{"formula": "clean Cu(111)", "case": "P atom (bonded to O and 3 Cl) of intact adsorbed POCl3, surface coverage 1.14 nm⁻²", "xc": "RPBE ΔSCF on r²SCAN+rVV10 geometries", "remark": "its lab check passed, but had no case like this; at best metastable, as a reacted form is lower", "core-level P 2p3/2 binding energy (from the Fermi level, calibrated to one measured line) [eV]": 133.38}
{"formula": "clean In0.5Ga0.5As(110)", "case": "P atom (bonded to 3 H, and to Ga of the surface) of intact adsorbed PH3, surface coverage 0.69 nm⁻²", "xc": "r²SCAN ΔSCF on r²SCAN+rVV10 geometries", "remark": "its lab check passed, but had no case like this; the alloy is an ordered stand-in", "core-level P 2p3/2 binding energy (from the vacuum level of the adsorbate-free surface, calibrated to one measured line) [eV]": 136.24}